First-principles data

gaseous Rh(Me-amd)⁻, quartet, anion of: (N,N'-dimethylacetamidinato)rhodium by ωB97X-D3(BJ) (remark: a ground state's spin is unsure) => central atom–ligand distance d(Rh–N) 2.279 angstrom, N–Rh–N angle 59 deg
gaseous Rh(N2)⁺, triplet, cation of: (dinitrogen)rhodium by ωB97X-D3(BJ) => central atom–ligand distance d(Rh–N) 2.122 angstrom
gaseous Rh(NO)⁺, doublet, cation of: nitrosylrhodium by ωB97X-D3(BJ) => distance between the rhodium and nitrogen atoms 1.742 angstrom
protonolysis reaction RhCl(CO)₂ + (CH₃)₂NNH₂ → Rh(CH₃N(CH₃)NH)(CO)₂ + HCl in the gas phase by ωB97X-D3(BJ) => distance between the newly bonded Rh and N atoms in the first product 2.02 angstrom, Mayer bond order (MBO) of the newly formed Rh–N bond in the first product 1.08, Hirshfeld partial charge on the Rh atom of the first product 0.14 e, d(H–Cl) of the new bond in the second product 1.28 angstrom, second-product Mayer bond order for the newly created H–Cl bond 0.99
transition state of the gas-phase protolysis Rh(Me-amd)(CO)2 + HCl → RhCl(CO)2 + HMe-amd, singlet path; HMe-amd: N,N'-dimethylacetamidine, Me-amd: N,N'-dimethylacetamidinate by ωB97X-D3(BJ) => r(Rh–N) for the bond being broken 2.08 angstrom, Mayer bond order for the Rh-N bond being cleaved 0.72, r(H–Cl) for the bond being broken 1.68 angstrom, Mayer bond order for the H-Cl bond being cleaved 0.51, forming Rh–Cl bond length 3.31 angstrom, Mayer bond index for the forming Rh-Cl bond 0.15
protonolysis reaction Rh(CH₂CHCH₂)(CO)₂(g) + N₂H₄(g) → Rh(NH₂NH)(CO)₂(g) + CH₃CHCH₂(g) by ωB97X-D3(BJ) => distance between the newly bonded Rh and N atoms in the first product 2.01 angstrom, Mayer bond order (MBO) of the newly formed Rh–N bond in the first product 1.17, Hirshfeld partial charge on the Rh atom of the first product 0.15 e, d(H–C) of the new bond in the second product 1.10 angstrom, second-product Mayer bond order for the newly created H–C bond 0.96
gaseous Rh(Me-amd)(C2H4)2, Me-amd: N,N'-dimethylacetamidinato by PBE0-D3(BJ) => central-atom-to-ligand Rh-N distance 2.068 angstrom, shortest Rh-C bond in the coordination sphere of the central atom 2.105 angstrom, r_max(Rh–C), central atom to ligand 2.109 angstrom, intrinsic atomic orbital charge on the central Rh 0.65 e, Bader partial charge on the Rh centre 0.64 e